Simulation summary

| Formula | Symmetry | Functional | Remark | Result |
|---|---|---|---|---|
| Hf5Al3N (10-10)/CaSnF6 (01-12) | - | r²SCAN+rVV10 | this method failed a lab check: work of separation | work of separation 1.40 J/m² |
| Re (10-11) contact on Ca3BN3 (110) | - | r²SCAN+rVV10 with HSE06 band edges | this method failed a lab check: a barrier's change between two metals on one substrate | electron barrier 0.0237 eV; hole barrier 1.27 eV |
| Ag2SO4 (111)/YNbO4 (010) | - | r²SCAN+rVV10 | - | work of separation 0.632 J/m²; shortest distance across 2.35 Å; interface dipole -0.157 eV |
| TaNbC2 | R-3m | DFT (r2SCAN) | - | magnetic moment 0.00 μB per atom |
| SnS2 (0001)/Cs2ZrCl6 (111) | - | r²SCAN+rVV10 | - | work of separation 0.244 J/m²; shortest distance across 3.74 Å; interface dipole 0.136 eV |
| Fddd RuAl2(001) on F-43m GaAs(111)B | - | r²SCAN+rVV10 with HSE06 band edges | - | valence offset (film less substrate) 0.649 eV; conduction offset (film less substrate) -0.0626 eV |
| P6/mmm AlB2(0001) on Fm-3m ScS(100), fit 2 | - | r²SCAN+rVV10 | - | work of separation 2.78 J/m²; shortest distance across 2.41 Å; contact potential 3.32 eV |
| NbP (101)/Ba2NF (0001) | - | r²SCAN+rVV10 | this method failed a lab check: work of separation | work of separation 1.18 J/m² |
| Au on top of CdSe (000-1) | - | DFT (r2SCAN) | - | interface energy 0.561 J/m² |
| MoP (10-10)/Cu2MgSiS4 (110) | - | r²SCAN+rVV10 | this method failed a lab check: work of separation | work of separation 0.613 J/m² |
| TaC on top of GaAs (110) | - | r²SCAN with HSE06 band edges | this method failed a lab check: a barrier's change between two contacts on one III–V crystal; this method failed a lab check: a barrier's change between two nitrides or other such compounds on Si or Ge | electron barrier 0.172 eV; hole barrier 1.05 eV |
| Pm-3m Ba3SnO(110) on Fm-3m Cu(110), fit 3 | - | r²SCAN+rVV10 | - | work of separation 1.30 J/m²; shortest distance across 2.65 Å; contact potential -2.73 eV |
| Im-3m Nb(110) on P-3m1 SrZn2As2(10-11), fit 3 | - | r²SCAN+rVV10 | - | shortest distance across 2.53 Å; interface dipole 1.43 eV |
| MoSi | P213, #198 | DFT (r2SCAN) | - | shear modulus 128 GPa; Young's modulus 322 GPa |
| BiOF (001) covered by cubic LaAlO3 (100) | - | r²SCAN+rVV10 with HSE06 band edges | - | valence offset (film less substrate) 0.850 eV; conduction offset (film less substrate) 1.52 eV |
| TaC (100) contact on CoF2 (110) | - | r²SCAN+rVV10 with HSE06 band edges | this method failed a lab check: a barrier's change between two metals on one substrate | electron barrier 2.21 eV; hole barrier 2.75 eV |